Simulation summary

When C₂₂H₃₀N₂O₁₂ (space group P1̄, no. 2) is calculated with r²SCAN+rVV10, the elastic stiffness C24 is 3.3 GPa, the elastic stiffness C25 is 0.7 GPa, the elastic stiffness C26 is 11.4 GPa, the elastic stiffness C34 is -5.4 GPa, the elastic stiffness C35 is -22.2 GPa and the elastic stiffness C36 is 0.1 GPa.

When IrN2 (space group P21/c) is calculated with r2SCAN, the elastic stiffness C11 is 798 GPa, the elastic stiffness C12 is 138 GPa, the elastic stiffness C13 is 181 GPa, the elastic stiffness C22 is 868 GPa, the elastic stiffness C23 is 121 GPa and the elastic stiffness C33 is 780 GPa.

We ran r2SCAN on Ba2Pd8As (space group Amm2) and found that its elastic stiffness C44 is 38.1 GPa, its elastic stiffness C55 is 48.4 GPa and its elastic stiffness C66 is 24.9 GPa.

We ran r²SCAN+U on CoCr(PO₄)₂ (space group P2₁/m, no. 11) and found that its elastic stiffness C46 is 3.6 GPa.